Relaxed structures from a DFT study of P on As's site at the Ga core of the perfect 60° dislocation in GaAs (F-43m)

They can include metastable forms and reference structures, such as a clean host or a free molecule. Learned potentials proposed many of the starting structures, and made any amorphous part.

The defect in the dipole's cell (As287Ga288P), relaxed in r2SCAN:
576
Lattice="18.9511 -19.7375 -0.8986 22.6495 19.7375 0.508 0 0 16.0337" pbc="T T T"
As 24.829 -0.414 -0.23
As 23.023 -3.698 0.012
Ga 18.337 -2.88 -0.001
Ga 25.329 -2.854 0.013
Ga 23.185 -6.164 0.142
As 16.102 -3.754 0.086
As 20.647 -16.86 0.211
Ga 23.027 -16.025 0.208
As 23.191 -13.558 0.237
As 25.608 -10.273 0.232
Ga 20.931 -9.449 0.223
As 20.879 -6.987 0.164
As 27.959 -6.917 0.207
Ga 16.269 -6.194 0.224
As 30.336 -3.428 0.188
Ga 16.124 -16.035 0.27
As 16.277 -13.581 0.328
Ga 25.555 -12.765 0.253
Ga 18.582 -12.739 0.267
As 18.626 -10.283 0.268
Ga 27.954 -9.438 0.271
Ga 30.299 -5.987 0.273
Ga 14.07 -9.48 0.387
As 14.013 -7.059 0.391
Ga 11.646 -3.019 0.416
As 11.139 -0.644 0.383
As 11.785 -10.289 0.512
Ga 32.877 -2.735 0.496
Ga 9.475 -6.37 0.622
As 7.162 -7.05 0.726
As 9.472 -3.988 0.745
As 40.427 -0.437 0.665
As 33.5 -0.315 0.741
Ga 35.913 0.446 0.695
As 36.46 2.869 0.84
Ga 5.17 -2.857 0.877
Ga 1.199 0.442 1.049
Ga 32.13 3.971 1.006
Ga 34.444 7.043 0.962
As 5.709 -0.44 1.074
Ga 8.135 0.33 1.068
As 8.824 2.743 1.139
As 29.892 3.112 1.147
As 32.13 6.359 1.063
Ga 27.561 7.078 1.24
Ga 29.814 10.28 1.165
Ga 11.359 3.45 1.266
As 11.317 6.003 1.251
As 25.321 6.173 1.344
Ga 13.652 6.924 1.327
As 13.658 9.447 1.276
As 27.523 9.497 1.259
Ga 16.002 10.272 1.349
Ga 25.332 13.589 1.341
Ga 25.478 3.722 1.359
As 18.407 6.152 1.408
Ga 20.713 6.982 1.403
As 20.67 9.443 1.377
Ga 22.975 10.279 1.352
As 23.028 12.736 1.382
As 16.064 12.761 1.355
Ga 18.424 13.557 1.398
As 25.503 16.04 1.421
As 14.447 -0.544 1.544
As 16.255 2.835 1.463
As 23.23 2.863 1.495
Ga 18.557 3.687 1.492
As 18.621 16.021 1.46
Ga 20.996 16.863 1.467
Ga 16.676 0.386 1.668
Ga 23.618 0.425 1.732
As 21.364 -0.439 1.75
As 28.262 -0.34 1.755
As 19.522 -3.715 2.025
Ga 21.797 -2.879 1.986
As 26.604 -3.651 2.062
Ga 14.934 -2.929 2.072
Ga 28.943 -2.758 2.114
Ga 30.261 0.908 2.073
Ga 19.538 -16.022 2.224
Ga 22.041 -12.733 2.242
As 22.095 -10.267 2.23
Ga 24.425 -9.451 2.225
As 17.423 -7.013 2.228
As 24.391 -6.974 2.162
Ga 19.701 -6.17 2.16
Ga 26.717 -6.133 2.186
As 17.201 -16.883 2.261
As 19.711 -13.564 2.264
Ga 15.182 -12.729 2.347
As 29.119 -10.317 2.294
Ga 17.485 -9.459 2.277
As 31.476 -6.883 2.308
As 15.2 -10.295 2.376
Ga 12.872 -6.265 2.413
As 12.751 -3.852 2.399
Ga 10.64 -9.521 2.54
Ga 33.854 -6.12 2.455
As 34.014 -3.635 2.506
As 10.615 -7.123 2.599
Ga 36.451 -2.862 2.57
As 36.97 -0.431 2.687
Ga 39.353 0.421 2.678
Ga 6.074 -6.208 2.755
Ga 8.461 -3.096 2.792
Ga 32.565 0.732 2.789
As 6.159 -3.777 2.856
Ga 35.458 3.789 2.863
As 35.539 6.211 2.945
As 2.271 -0.415 3.047
As 33.164 3.088 2.98
As 9.048 -0.728 3.094
Ga 4.649 0.436 3.077
As 5.206 2.864 3.108
Ga 7.655 3.62 3.138
Ga 30.996 7.117 3.091
As 30.965 9.518 3.147
Ga 28.759 3.907 3.173
As 7.761 6.113 3.163
As 28.717 6.314 3.228
Ga 10.141 6.89 3.234
As 12.67 2.705 3.308
As 24.116 9.448 3.345
Ga 12.488 10.321 3.259
Ga 26.394 10.306 3.279
As 26.426 12.741 3.329
Ga 13.148 0.234 3.427
As 26.596 2.914 3.406
Ga 14.99 3.637 3.424
As 14.88 6.123 3.355
As 21.885 6.159 3.411
Ga 17.208 6.967 3.398
Ga 24.167 6.996 3.356
As 17.18 9.444 3.362
Ga 19.51 10.263 3.381
As 19.572 12.729 3.399
Ga 21.902 13.563 3.396
Ga 24.432 16.889 3.441
As 19.776 2.859 3.518
Ga 22.053 3.705 3.487
As 22.097 16.021 3.461
As 17.901 -0.445 3.72
Ga 20.16 0.412 3.713
Ga 27.046 0.501 3.72
As 24.825 -0.43 3.778
As 23.017 -3.707 4.021
Ga 18.338 -2.879 4.007
Ga 25.321 -2.867 4.023
As 16.102 -3.754 4.094
As 20.646 -16.86 4.22
Ga 23.027 -16.025 4.216
As 23.191 -13.558 4.245
As 25.608 -10.273 4.24
Ga 20.929 -9.452 4.232
As 20.876 -6.991 4.172
As 27.959 -6.917 4.215
Ga 16.27 -6.194 4.232
Ga 23.182 -6.171 4.15
As 30.335 -3.427 4.194
Ga 16.122 -16.035 4.277
As 16.276 -13.581 4.336
Ga 25.555 -12.765 4.261
Ga 18.581 -12.741 4.275
As 18.625 -10.285 4.276
Ga 27.954 -9.438 4.279
Ga 30.299 -5.986 4.279
Ga 14.071 -9.48 4.395
As 14.014 -7.058 4.399
Ga 11.646 -3.019 4.425
As 11.139 -0.644 4.391
As 11.787 -10.288 4.521
Ga 32.875 -2.736 4.503
Ga 9.476 -6.369 4.63
As 7.162 -7.049 4.735
As 40.427 -0.437 4.674
As 33.501 -0.315 4.748
Ga 35.913 0.446 4.703
As 9.472 -3.987 4.754
As 36.458 2.869 4.847
Ga 5.17 -2.857 4.885
Ga 32.136 3.972 5.02
Ga 34.445 7.044 4.971
As 5.709 -0.441 5.083
Ga 8.135 0.33 5.076
Ga 1.198 0.442 5.057
As 8.825 2.743 5.148
As 32.131 6.36 5.071
As 29.9 3.114 5.16
Ga 29.815 10.281 5.174
Ga 11.36 3.451 5.274
As 11.317 6.003 5.259
Ga 13.653 6.924 5.336
Ga 27.563 7.077 5.25
As 13.658 9.447 5.284
As 27.523 9.497 5.267
Ga 25.332 13.588 5.35
Ga 25.446 3.742 5.413
As 18.408 6.152 5.416
As 25.316 6.186 5.361
Ga 20.714 6.981 5.412
As 20.671 9.443 5.385
Ga 16.003 10.272 5.358
Ga 22.977 10.276 5.358
As 23.029 12.733 5.389
As 16.064 12.761 5.364
Ga 18.425 13.557 5.407
As 25.503 16.04 5.429
As 16.258 2.836 5.47
As 23.213 2.859 5.512
Ga 18.561 3.687 5.498
As 18.621 16.021 5.468
Ga 20.996 16.863 5.476
As 14.448 -0.543 5.553
Ga 16.676 0.386 5.677
Ga 23.621 0.421 5.74
As 21.365 -0.441 5.758
As 28.274 -0.355 5.779
As 19.521 -3.716 6.033
Ga 21.796 -2.881 5.995
As 26.605 -3.655 6.071
Ga 14.934 -2.929 6.08
Ga 28.948 -2.768 6.128
Ga 30.268 0.906 6.078
Ga 19.537 -16.023 6.232
As 22.094 -10.268 6.238
Ga 24.424 -9.453 6.234
As 17.422 -7.014 6.237
As 24.39 -6.976 6.17
Ga 19.7 -6.171 6.168
Ga 26.716 -6.136 6.195
As 17.199 -16.883 6.269
As 19.711 -13.564 6.272
Ga 22.041 -12.734 6.25
As 29.119 -10.317 6.303
Ga 17.485 -9.46 6.285
As 31.475 -6.883 6.316
Ga 15.182 -12.729 6.355
As 15.201 -10.295 6.384
Ga 12.872 -6.265 6.421
As 12.752 -3.852 6.408
Ga 10.641 -9.52 6.548
Ga 33.854 -6.12 6.463
As 34.013 -3.635 6.514
As 10.615 -7.122 6.607
Ga 36.451 -2.861 6.579
As 36.969 -0.431 6.696
Ga 39.352 0.421 6.687
Ga 6.074 -6.207 6.763
Ga 8.461 -3.095 6.801
Ga 32.57 0.732 6.798
As 6.159 -3.776 6.864
Ga 35.462 3.79 6.873
As 33.17 3.087 6.993
As 35.54 6.212 6.954
As 9.048 -0.728 7.103
As 2.271 -0.416 7.055
Ga 4.65 0.436 7.085
As 5.206 2.863 7.116
Ga 7.655 3.62 7.146
Ga 30.997 7.117 7.099
Ga 28.759 3.908 7.181
As 7.761 6.113 7.171
As 28.718 6.314 7.238
Ga 10.141 6.891 7.242
As 30.966 9.518 7.156
As 12.672 2.706 7.317
Ga 12.488 10.322 7.267
Ga 26.395 10.306 7.288
As 26.426 12.742 7.337
Ga 13.148 0.235 7.435
As 26.596 2.916 7.433
Ga 14.994 3.637 7.433
As 14.881 6.124 7.364
As 21.885 6.159 7.422
Ga 17.209 6.966 7.407
Ga 24.163 7.005 7.37
As 17.181 9.444 7.371
As 24.115 9.454 7.357
Ga 19.511 10.263 7.39
As 19.572 12.728 7.408
Ga 21.903 13.56 7.404
Ga 24.432 16.889 7.449
As 19.769 2.858 7.53
Ga 22.042 3.704 7.502
As 22.097 16.019 7.469
As 17.901 -0.446 7.729
Ga 20.16 0.41 7.721
Ga 27.044 0.5 7.732
As 24.825 -0.433 7.788
As 23.016 -3.708 8.029
Ga 18.337 -2.88 8.015
Ga 25.321 -2.869 8.031
As 16.102 -3.754 8.103
As 20.646 -16.86 8.228
Ga 23.027 -16.026 8.224
As 25.608 -10.274 8.248
Ga 20.929 -9.453 8.24
As 20.875 -6.992 8.181
As 27.958 -6.919 8.224
Ga 16.269 -6.194 8.241
Ga 23.182 -6.172 8.159
As 30.336 -3.432 8.206
Ga 16.122 -16.036 8.288
As 16.276 -13.581 8.345
As 23.191 -13.558 8.254
Ga 25.555 -12.766 8.269
Ga 18.581 -12.741 8.284
As 18.625 -10.285 8.285
Ga 27.954 -9.439 8.288
Ga 30.3 -5.989 8.289
Ga 14.071 -9.48 8.404
As 14.013 -7.058 8.408
Ga 11.646 -3.019 8.433
As 11.139 -0.644 8.4
As 11.786 -10.288 8.53
Ga 32.876 -2.737 8.512
Ga 9.476 -6.369 8.639
As 7.163 -7.049 8.743
As 40.427 -0.437 8.681
Ga 35.913 0.446 8.712
As 9.472 -3.987 8.762
As 33.501 -0.316 8.758
Ga 5.17 -2.857 8.894
As 36.458 2.869 8.859
Ga 32.136 3.972 9.029
Ga 34.445 7.044 8.98
As 5.709 -0.441 9.091
Ga 8.135 0.33 9.085
Ga 1.198 0.442 9.065
As 32.131 6.36 9.08
As 8.825 2.743 9.156
As 29.9 3.113 9.168
Ga 29.815 10.282 9.182
Ga 11.36 3.451 9.282
As 11.317 6.003 9.268
Ga 13.653 6.925 9.344
Ga 27.563 7.077 9.26
As 13.657 9.448 9.293
As 27.523 9.496 9.276
Ga 25.447 3.742 9.44
As 18.408 6.152 9.426
As 25.316 6.186 9.372
Ga 20.714 6.981 9.422
As 20.671 9.442 9.395
Ga 16.003 10.272 9.366
Ga 22.977 10.276 9.371
As 23.029 12.734 9.399
As 16.063 12.761 9.372
Ga 18.424 13.557 9.415
Ga 25.332 13.588 9.359
As 25.503 16.04 9.438
As 16.258 2.835 9.481
As 23.213 2.859 9.523
Ga 18.562 3.686 9.512
As 18.621 16.021 9.476
Ga 20.996 16.863 9.483
As 14.448 -0.544 9.561
Ga 16.677 0.386 9.685
Ga 23.621 0.419 9.749
As 21.365 -0.441 9.767
As 28.273 -0.355 9.789
As 19.521 -3.717 10.042
Ga 21.795 -2.882 10.003
As 26.604 -3.656 10.08
Ga 14.934 -2.929 10.089
Ga 28.948 -2.767 10.138
Ga 30.267 0.905 10.088
Ga 19.538 -16.023 10.24
As 22.094 -10.268 10.247
Ga 24.424 -9.453 10.242
As 17.422 -7.014 10.245
As 24.39 -6.977 10.179
Ga 19.7 -6.171 10.177
Ga 26.716 -6.136 10.203
As 17.201 -16.883 10.277
As 19.711 -13.564 10.28
Ga 22.041 -12.734 10.259
As 29.119 -10.316 10.311
Ga 17.485 -9.46 10.294
As 31.475 -6.882 10.326
Ga 15.182 -12.73 10.364
As 15.2 -10.295 10.393
Ga 12.872 -6.265 10.43
As 12.752 -3.852 10.416
Ga 33.854 -6.12 10.472
As 34.014 -3.635 10.523
Ga 10.64 -9.521 10.557
As 10.615 -7.123 10.616
Ga 36.451 -2.862 10.587
As 36.97 -0.431 10.704
Ga 39.354 0.421 10.695
Ga 6.074 -6.208 10.772
Ga 8.461 -3.096 10.809
Ga 32.569 0.732 10.808
As 6.159 -3.777 10.873
Ga 35.457 3.789 10.884
As 33.164 3.088 11.006
As 35.539 6.212 10.963
As 9.048 -0.728 11.111
As 2.271 -0.415 11.064
Ga 4.649 0.436 11.094
As 5.206 2.864 11.125
Ga 30.995 7.117 11.107
Ga 7.655 3.62 11.155
Ga 28.76 3.905 11.19
As 7.761 6.113 11.179
As 28.717 6.313 11.247
As 30.965 9.518 11.164
As 12.67 2.705 11.325
Ga 10.141 6.891 11.251
Ga 12.487 10.322 11.276
Ga 26.394 10.305 11.297
As 26.426 12.741 11.346
Ga 13.148 0.234 11.443
Ga 14.99 3.637 11.441
As 14.88 6.123 11.372
As 21.886 6.159 11.432
Ga 17.208 6.967 11.416
Ga 24.167 6.997 11.385
As 17.18 9.444 11.379
As 24.116 9.448 11.369
Ga 19.51 10.263 11.398
As 19.572 12.729 11.416
Ga 21.901 13.563 11.412
As 19.777 2.859 11.543
As 26.597 2.917 11.46
Ga 22.054 3.704 11.518
As 22.097 16.021 11.478
Ga 24.432 16.889 11.457
As 17.901 -0.445 11.737
Ga 20.16 0.411 11.729
Ga 27.045 0.502 11.742
As 24.825 -0.432 11.797
As 23.016 -3.708 12.037
Ga 18.338 -2.879 12.024
Ga 25.32 -2.868 12.038
As 16.102 -3.754 12.111
As 20.647 -16.86 12.236
Ga 23.027 -16.025 12.233
Ga 20.929 -9.452 12.249
As 20.876 -6.991 12.189
As 27.958 -6.917 12.233
Ga 16.269 -6.194 12.249
Ga 23.182 -6.171 12.167
As 30.333 -3.424 12.218
Ga 16.124 -16.036 12.295
As 23.191 -13.558 12.262
Ga 25.555 -12.765 12.278
Ga 18.581 -12.741 12.292
As 18.625 -10.285 12.293
As 25.608 -10.273 12.257
Ga 27.954 -9.438 12.297
Ga 30.298 -5.984 12.3
As 16.277 -13.581 12.354
Ga 14.07 -9.48 12.413
As 14.013 -7.058 12.416
Ga 11.646 -3.019 12.442
As 11.139 -0.644 12.408
As 11.785 -10.289 12.538
Ga 32.876 -2.736 12.521
Ga 9.475 -6.37 12.647
As 40.427 -0.437 12.69
Ga 35.915 0.446 12.72
As 7.162 -7.05 12.752
As 9.472 -3.988 12.771
As 33.504 -0.317 12.766
Ga 5.17 -2.857 12.902
As 36.461 2.869 12.865
Ga 32.127 3.973 13.044
Ga 34.444 7.044 12.988
As 5.709 -0.44 13.099
Ga 8.135 0.33 13.093
Ga 1.199 0.442 13.074
As 32.13 6.361 13.088
As 8.824 2.743 13.164
As 29.886 3.12 13.188
Ga 29.814 10.28 13.191
Ga 11.359 3.45 13.291
As 11.317 6.003 13.276
Ga 27.561 7.076 13.27
As 13.658 9.447 13.301
As 27.523 9.495 13.285
As 18.407 6.152 13.434
As 25.32 6.172 13.387
Ga 13.652 6.924 13.352
Ga 20.713 6.982 13.431
As 20.67 9.443 13.403
Ga 16.002 10.272 13.375
Ga 22.975 10.279 13.377
As 23.028 12.736 13.406
As 16.063 12.761 13.38
Ga 18.424 13.557 13.423
Ga 25.332 13.589 13.367
As 25.503 16.04 13.446
As 16.255 2.835 13.488
As 23.229 2.862 13.542
Ga 18.557 3.686 13.517
Ga 25.479 3.722 13.497
As 18.621 16.021 13.485
Ga 20.996 16.863 13.492
As 14.447 -0.545 13.569
Ga 16.676 0.386 13.693
As 21.364 -0.44 13.775
As 28.263 -0.337 13.808
Ga 23.618 0.422 13.758
Ga 21.797 -2.88 14.012
As 19.522 -3.716 14.051
As 26.604 -3.652 14.087
Ga 14.933 -2.93 14.097
Ga 30.268 0.91 14.091
Ga 19.538 -16.022 14.249
As 24.39 -6.974 14.187
Ga 19.701 -6.17 14.185
Ga 26.717 -6.133 14.212
Ga 28.942 -2.757 14.151
As 17.201 -16.883 14.286
As 19.711 -13.564 14.289
Ga 22.041 -12.733 14.267
As 22.095 -10.267 14.255
As 29.119 -10.317 14.32
Ga 17.485 -9.459 14.302
Ga 24.425 -9.451 14.251
As 17.423 -7.013 14.254
As 31.476 -6.883 14.334
Ga 15.182 -12.729 14.372
As 15.201 -10.295 14.401
Ga 12.87 -6.267 14.438
As 12.751 -3.854 14.425
Ga 33.854 -6.12 14.48
As 34.014 -3.635 14.532
Ga 10.636 -9.525 14.565
As 10.613 -7.126 14.624
Ga 36.451 -2.862 14.596
As 36.97 -0.431 14.713
Ga 39.354 0.421 14.704
Ga 6.074 -6.207 14.78
Ga 8.461 -3.096 14.818
Ga 32.569 0.73 14.812
As 6.158 -3.776 14.881
Ga 35.462 3.79 14.889
As 33.17 3.086 15.009
As 35.54 6.212 14.97
As 9.048 -0.728 15.12
As 2.271 -0.415 15.072
Ga 4.649 0.436 15.102
As 5.206 2.864 15.133
Ga 30.989 7.107 15.116
Ga 7.655 3.62 15.163
Ga 28.71 3.886 15.209
As 7.761 6.113 15.188
As 30.961 9.51 15.173
As 12.67 2.705 15.334
As 28.709 6.298 15.256
Ga 10.141 6.891 15.259
Ga 12.488 10.322 15.284
Ga 26.394 10.307 15.305
Ga 14.99 3.637 15.449
As 14.88 6.123 15.38
As 21.886 6.159 15.438
Ga 17.207 6.967 15.424
Ga 24.165 7.006 15.386
As 17.18 9.444 15.388
As 24.114 9.455 15.374
Ga 19.509 10.264 15.407
As 19.572 12.729 15.424
As 26.426 12.742 15.354
Ga 21.901 13.563 15.421
Ga 13.148 0.234 15.452
As 19.767 2.858 15.547
P 26.608 2.926 15.45
Ga 22.041 3.702 15.52
As 22.097 16.021 15.486
Ga 24.432 16.889 15.466
As 17.9 -0.446 15.745
Ga 20.159 0.411 15.738
Ga 27.025 0.574 15.736
